Calculated properties

1,3-dimethylimidazol-2-ylidene adsorbed on Si(100)-(2×1), with one OH and one H on each dimer, and every OH on the same side of the row (coverage 0.85 per nm², reacted: C5H9N2 (with H from the surface, unbound)) was studied in HSE06-D3//r2SCAN+rVV10 (remark: not checked against measurements; other products may be lower), where its adsorption energy of the reacted state relative to the gas-phase molecule (negative if exothermic) equals -1.22 eV.
Within ωB97M-V//r2SCAN+rVV10, Ta(NtBu)(NMe2)3 adsorbed on α-cristobalite SiO2(101) with 4.9 single silanols per nm² (coverage 0.61 per nm², reacted: TaC10H29N4 (with H2 from the surface, on O)) (remark: the same calculation in r2SCAN+rVV10 missed its lab check; other products may be lower) is found to have an adsorption energy of the reacted state relative to the gas-phase molecule (negative if exothermic) of -2.87 eV.
H2S adsorbed on hydroxylated monoclinic HfO2(-111), with 2.3 terminal OH, 2.3 bridging OH and 2.3 H2O per nm² (coverage 0.76 per nm², reacted: split into SH (on Hf) and H (on O), 1 S-H bond opened) was studied in rev-vdW-DF2//r2SCAN+rVV10 (remark: not checked against measurements; other products may be lower), where its adsorption energy of the reacted state relative to the gas-phase molecule (negative if exothermic) equals -0.58 eV.